Calculated properties

At the mBJ level, K6O2Te [P-31m, #162] shows a mean electron effective mass of 0.56 electron masses.